First-principles data

InV2O5 (space group Cmcm)
functional: r²SCAN
bulk modulus: 176 GPa

CuNbMo2Se6 (space group P63/mcm)
functional: r2SCAN+rVV10
bulk modulus: 83 GPa

LuHf2ON3 (space group Cmcm)
functional: r²SCAN
bulk modulus: 221 GPa

HoPaO4 (space group P42/mmc)
functional: r²SCAN
bulk modulus: 217 GPa

NaNb24C12O8 (space group P-3m1)
functional: r²SCAN
bulk modulus: 104 GPa

Ca3Pd4Pb13 (space group Pm-3n)
functional: r²SCAN
bulk modulus: 56 GPa

PaOI3 (space group Cmcm)
functional: r2SCAN+rVV10
bulk modulus: 30 GPa

MoFeAs2 (space group P21/m)
functional: r²SCAN
bulk modulus: 123 GPa